Compound, Symmetry, Case, Theory, Remark, Result
Ge18S18AsSe17, -, sheet, SCAN+rVV10, doubtful, work function 4.01 eV
orthorhombic VMo2TaS8, "Pmm2, #25", "neutral vacant molybdenum site (Va(Mo)) (site 1 of 2), 24-atom simulation cell", GGA-PBEsol, -, N(E) within ~0.4 eV of E_F 0.526 states/eV per atom; total magnetization of the cell 0.000 μB; maximum site-projected spin moment 0.000 μB
tetragonal Hf2Au3Cu, "P4mm, #99", -, r²SCAN+rVV10, -, N(E) within ~0.2 eV of E_F 0.462 states/eV per atom
tetragonal ScRu2Ga2, "P4/mbm, #127", "germanium on the gallium site (Ge(Ga)), 1-in-12 replacement", HSE06 hybrid DFT, -, N(E) within ~0.4 eV of E_F 0.304 states/eV per atom
tetragonal Sc5P4O, "I4, #79", "lanthanum on the scandium site (La(Sc)) (13-fold site), 1-in-15 replacement", HSE06 hybrid DFT, -, N(E) within ~0.4 eV of E_F 0.175 states/eV per atom
Rb2LiAsO4, P21, "Sr substituting for Rb (7-fold site), 1 in 8", r²SCAN+D4, doubtful: it includes the strain energy of another functional's geometry, substitution energy -0.16 eV
orthorhombic La3Pd3Ge, "Imm2, #44", "(0 1 0) slab, 4.3 Å thick layer", GGA-PBEsol, -, γ_surf 1.10 J/m2
orthorhombic Pb2CdSSe2, "Imm2, #44", -, r2SCAN meta-GGA, -, unit cell dimension a 4.169 angstrom; b-axis lattice constant 6.017 angstrom; c-axis length 12.59 angstrom